DFT results

We ran LDA on r2SCAN+rVV10 geometries on the 5-cation-layer unsupported (011) slab of polar Pmn2_1 HfO2 (indexing cell 3.4 Å × 5.1 Å × 3.8 Å, O-to-NH substitution density of 2 per 43 Å² per side) (remark: not checked against measurements; includes the effect of the field from its faces' net charge; it may have no barrier to the lower form; only metastable) and found that its excess energy per surface area (mean of both faces, relative to the crystal and free NH3 and H2O at 0 K) is 2.485 J/m² and its energy relative to the bulk monoclinic (P21/c) phase and free NH3 and H2O at 0 K is 774.6 meV per cation.

We ran LDA on r2SCAN+rVV10 geometries on a polar o-phase (Pca21) Hf0.5Zr0.5O2 (101) film with 8 layers of metal ions and vacuum on both sides (polar axis c, Hf and Zr in alternate planes, with 1 × (3 O replaced by 2 N) on each face per 37 Å² cell, faces named by its polarization as cut) (remark: not checked against measurements; the film left that phase as it relaxed, and what it became depends on the search) and found that its excess energy per surface area (mean of both faces, relative to the crystal and free NH3 and H2O at 0 K) is 3.896 J/m², its energy relative to the bulk monoclinic (P21/c) phase and free NH3 and H2O at 0 K is 1162.0 meV per cation and its vacuum level at the polarization's positive face minus that at its negative face is 0.06 eV.